Computed values

compound  space group  case  functional  result  expt.
Ta3Mo3N4  P4mm  +0.5% uniaxial strain along [110]  DFT (PBE)  lattice constant a 3.050 Å; lattice constant c 12.63 Å; density 12.53 g/cm³; mean distance to the nearest neighbour 2.175 Å; shortest distance from N to its first shell of neighbours 2.132 Å; longest distance from N to its first shell of neighbours 2.272 Å  -
As₂S₃ (arsenic(III) sulfide)  -  freestanding sheet, -1% in-plane uniaxial strain perpendicular to the shortest lattice vector  DFT (PBEsol)  lattice constant a 5.880 Å; lattice constant b 8.432 Å; mean distance to the nearest neighbour 2.270 Å; height between the outermost atoms 2.557 Å; shortest distance from S to its first shell of neighbours 2.267 Å; longest distance from S to its first shell of neighbours 2.294 Å  -
GeSe  -  sheet  DFT (PBEsol)  lattice constant a 3.943 Å; lattice constant b 4.064 Å; mean distance to the nearest neighbour 2.503 Å; height between the outermost atoms 2.644 Å; shortest distance from Ge to its first shell of neighbours 2.503 Å; longest distance from Ge to its first shell of neighbours 2.667 Å  -
TaPtS4  P2/m  -  PBE+D3(BJ)  lattice constant a 5.489 Å; lattice constant b 3.495 Å; lattice constant c 5.971 Å; density 7.310 g/cm³; mean distance to the nearest neighbour 2.425 Å; β of the conventional cell 90.49 °  -
GeO  Cmc21  -  rev-vdW-DF2  lattice constant a 4.495 Å; lattice constant b 4.782 Å; lattice constant c 11.21 Å; density 4.887 g/cm³; mean distance to the nearest neighbour 1.955 Å; shortest distance from O to its first shell of neighbours 1.954 Å  -
EuAu₅Si₃  Cmcm  -  PBE+U  lattice constant a 4.099 Å; lattice constant b 13.06 Å; lattice constant c 13.56 Å  -
PtNi₃Ge₄  Pm  biaxially strained by -1% in the (100) plane  DFT (PBE)  lattice constant a 5.526 Å; lattice constant b 3.529 Å; lattice constant c 5.916 Å; density 9.523 g/cm³; mean distance to the nearest neighbour 2.391 Å; shortest distance from Pt to its first shell of neighbours 2.454 Å  -
Mg₂SnGeO₆  R3  -  DFT (PBE)  lattice constant a 5.181 Å; lattice constant c 14.04 Å; density 5.130 g/cm³; mean distance to the nearest neighbour 1.977 Å  -
Nb4C3  R-3m  -  DFT (PBEsol)  lattice constant a 3.121 Å; lattice constant c 30.41 Å; density 7.914 g/cm³; mean distance to the nearest neighbour 2.180 Å; shortest distance from Nb to its first shell of neighbours 2.148 Å; longest distance from Nb to its first shell of neighbours 2.239 Å  a = 3.14, c = 30.1 Å (laitakarite type)
CdHgSSe  R3m  -1% [0001] uniaxial strain  DFT (PBEsol)  lattice constant a 4.251 Å; lattice constant c 20.51 Å; density 6.581 g/cm³; mean distance to the nearest neighbour 2.557 Å; shortest distance from Se to its first shell of neighbours 2.615 Å; longest distance from Se to its first shell of neighbours 2.654 Å  -
Mg₄Cr₂O₇  Cmce  -  PBE+U  lattice constant a 11.82 Å; lattice constant b 5.717 Å; lattice constant c 8.082 Å  -
cubic barium sulfate  -  -  DFT (PBEsol)  lattice constant a 7.248 Å; density 4.071 g/cm³; mean distance to the nearest neighbour 1.739 Å  BaSO4 (rhombic, Pnma): density = 4.5 g/cm³
FeCoSi₄  R3̄m  +1.2% [11̄00] uniaxial strain  DFT (PBEsol)  lattice constant a 3.808 Å; lattice constant c 18.44 Å; density 4.931 g/cm³; mean distance to the nearest neighbour 2.313 Å; shortest distance from Fe to its first shell of neighbours 2.316 Å; longest distance from Fe to its first shell of neighbours 2.320 Å  -
MoPdGe  P6̄2m  -  DFT (PBE)  lattice constant a 6.391 Å; lattice constant c 3.933 Å; density 9.847 g/cm³; mean distance to the nearest neighbour 2.513 Å; shortest distance from Ge to its first shell of neighbours 2.422 Å; longest distance from Ge to its first shell of neighbours 2.652 Å  -
W2HfMoS4Se4  -  sheet  DFT (PBE)  lattice constant a 3.329 Å; lattice constant b 11.61 Å; mean distance to the nearest neighbour 2.479 Å; height between the outermost atoms 3.444 Å  -
Sn₃SiO₈  Immm  biaxially strained by +0.75% in the (001) plane  DFT (PBEsol)  lattice constant a 6.214 Å; lattice constant b 6.606 Å; lattice constant c 6.550 Å; density 6.325 g/cm³; mean distance to the nearest neighbour 1.909 Å; shortest distance from O to its first shell of neighbours 1.822 Å  -
MgCdNF  P3m1  +1.5% biaxial strain in the (0001) plane  DFT (PBEsol)  lattice constant a 3.562 Å; lattice constant c 5.641 Å; density 4.547 g/cm³; mean distance to the nearest neighbour 2.045 Å; shortest distance from F to its first shell of neighbours 2.023 Å; longest distance from F to its first shell of neighbours 2.023 Å  -
Cs₂ClBr  R3̄m  -  DFT (PBE)  lattice constant a 5.110 Å; lattice constant c 25.09 Å; density 3.347 g/cm³; mean distance to the nearest neighbour 3.590 Å  -
MnFePt₃Ni₃  P4̄m2  -  DFT (PBE)  lattice constant a 3.748 Å; lattice constant c 7.556 Å; density 13.64 g/cm³; mean distance to the nearest neighbour 2.602 Å  -
HfWO₅  Pm  biaxially strained by +1% in the (100) plane  DFT (PBE)  lattice constant a 3.902 Å; lattice constant b 3.863 Å; lattice constant c 6.725 Å; density 7.368 g/cm³; mean distance to the nearest neighbour 1.911 Å; shortest distance from W to its first shell of neighbours 1.802 Å  -
SrHfO₃ (strontium hafnate)  Cmcm  +0.5% [100] uniaxial strain  DFT (PBE)  lattice constant a 8.220 Å; lattice constant b 8.258 Å; lattice constant c 8.218 Å; density 7.481 g/cm³; mean distance to the nearest neighbour 2.197 Å; shortest distance from O to its first shell of neighbours 2.083 Å  unstrained SrHfO3 (perovskite): density = 7.74 g/cm³ (from unit-cell volume)
Hf₂Zr  P3̄m1  under 1 GPa  DFT (PBE)  lattice constant a 3.203 Å; lattice constant c 15.25 Å; density 10.98 g/cm³; mean distance to the nearest neighbour 3.131 Å; mean distance from the Zr site to its 3 nearest neighbours 3.148 Å  -
RuFe₄  Fmmm  -  DFT (PBEsol)  lattice constant a 2.817 Å; lattice constant b 4.138 Å; lattice constant c 20.08 Å; density 9.208 g/cm³; mean distance to the nearest neighbour 2.416 Å; shortest distance from Fe to its first shell of neighbours 2.395 Å  -
Mo₂GeSi₃  Amm2  +1.6% [100] uniaxial strain  DFT (r2SCAN)  lattice constant a 4.645 Å; lattice constant b 4.568 Å; lattice constant c 7.894 Å; density 6.916 g/cm³; mean distance to the nearest neighbour 2.595 Å; shortest distance from Mo to its first shell of neighbours 2.603 Å  -
TiMoSi₄  F222  +3% [001] uniaxial strain  DFT (PBE)  lattice constant a 4.662 Å; lattice constant b 8.190 Å; lattice constant c 8.817 Å; density 5.054 g/cm³; mean distance to the nearest neighbour 2.556 Å; shortest distance from Ti to its first shell of neighbours 2.599 Å  -
Hg₂Zn₂S₃Se  P3m1  -  DFT (PBEsol)  lattice constant a 3.989 Å; lattice constant c 13.37 Å; density 6.373 g/cm³; mean distance to the nearest neighbour 2.422 Å  -
BiSbSe₃  -  freestanding sheet  DFT (PBEsol)  lattice constant a 4.053 Å; mean distance to the nearest neighbour 2.846 Å; height between the outermost atoms 6.918 Å; shortest distance from Bi to its first shell of neighbours 2.836 Å; longest distance from Bi to its first shell of neighbours 3.049 Å  -
brizziite (sodium antimonate)  -  biaxially strained by -1.2% in the (0001) plane  DFT (PBE)  lattice constant a 5.320 Å; lattice constant c 16.37 Å; density 4.786 g/cm³; mean distance to the nearest neighbour 2.070 Å; shortest distance from Sb to its first shell of neighbours 2.005 Å; longest distance from Sb to its first shell of neighbours 2.035 Å  unstrained NaSbO3 (R-3): density = 4.8 g/cm³ (powder, commercial grade, about 95% pure); unstrained NaSbO3 (brizziite, R-3): a = 5.301, c = 15.932 Å
WHfSi₂O₈  Imm2  biaxially strained by +1% in the (001) plane  DFT (r2SCAN)  lattice constant a 6.286 Å; lattice constant b 6.306 Å; lattice constant c 6.001 Å; density 7.630 g/cm³; mean distance to the nearest neighbour 1.802 Å; shortest distance from Hf to its first shell of neighbours 2.000 Å  -
SrPbSn₂O₆  Amm2  +1.5% [010] uniaxial strain  DFT (PBE)  lattice constant a 4.173 Å; lattice constant b 8.335 Å; lattice constant c 8.115 Å; density 7.391 g/cm³; mean distance to the nearest neighbour 2.181 Å; shortest distance from Sn to its first shell of neighbours 2.058 Å  -
Mo₃WS₈  Imm2  -  PBE+D3(BJ)  lattice constant a 3.150 Å; lattice constant b 24.16 Å; lattice constant c 5.456 Å; density 5.823 g/cm³; mean distance to the nearest neighbour 2.400 Å; shortest distance from W to its first shell of neighbours 2.399 Å  -
anatase (titania)  -  +1% [001] uniaxial strain  DFT-LDA  lattice constant a 3.737 Å; lattice constant c 9.561 Å; density 3.974 g/cm³; mean distance to the nearest neighbour 1.913 Å; shortest distance from Ti to its first shell of neighbours 1.913 Å; longest distance from Ti to its first shell of neighbours 1.977 Å  unstrained TiO2 (anatase, I41/amd): a = 3.784, c = 9.515 Å, density = 3.9 g/cm³